DFT results

We ran GGA-PBEsol on Ba2BO3Br in P321 (remark: doubtful) and found that its directionally averaged hole effective mass (harmonic mean) is 4.863 m0.
We ran r²SCAN on Cs5AuO2Te in P4/mmm (under uniaxial strain of +1.5% in the [001] direction) (remark: doubtful) and found that its directionally averaged hole effective mass (harmonic mean) is 1.918 m0.
When Zn6Se4TeS in C222 is calculated with GGA-PBEsol, the directionally averaged hole effective mass (harmonic mean) is 0.251 m0.
We ran rMGGAC on selenium monosulfide in P1 ((001) plane strained biaxially by +1%) (remark: doubtful) and found that its directionally averaged hole effective mass (harmonic mean) is 0.894 m0.
We ran r²SCAN on KMg4As3 in R-3m (using the KMg4Sb3 cell parameters) and found that its directionally averaged hole effective mass (harmonic mean) is 0.293 m0.
When CdMg3O4 in Pmm2 is calculated with GGA-PBEsol (remark: doubtful), the directionally averaged hole effective mass (harmonic mean) is 2.202 m0.
When Ba2Cu2Cd2S5 in C2/m is calculated with PBEsol+D3(BJ), the directionally averaged hole effective mass (harmonic mean) is 0.666 m0.
We ran r2SCAN+rVV10 on ScHSSe in Cmc2_1 ((010) plane strained biaxially by +1%) and found that its directionally averaged hole effective mass (harmonic mean) is 0.526 m0, its total energy per atom referenced to zero strain is 1.448 meV atom⁻¹ and its average in-plane normal stress (+ tensile, − compressive) is 1.084 GPa.
When TiSnPtS6 in P3m1 (-1.6% biaxial strain in the (0001) plane) is calculated with rev-vdW-DF2 (remark: doubtful: the gap is so narrow that the bands may be inverted), the directionally averaged hole effective mass (harmonic mean) is 1.096 m0.
We ran GGA-PBEsol on FrK2AgAu2Bi2 in C2/m (remark: doubtful) and found that its directionally averaged hole effective mass (harmonic mean) is 0.253 m0.
We ran DFT-LDA on CsKTeSe in P3m1 (+2.4% uniaxial strain along [11-20]) (remark: doubtful: it relaxed to a cell whose proportions differ from the given one's by over 8%) and found that its directionally averaged hole effective mass (harmonic mean) is 1.271 m0, its total energy per atom referenced to zero strain is 0.698 meV atom⁻¹ and its stress along the uniaxial loading direction (positive for tension) is 0.184 GPa.
When Ga4B3N6P in R3m is calculated with r²SCAN, the directionally averaged hole effective mass (harmonic mean) is 0.387 m0.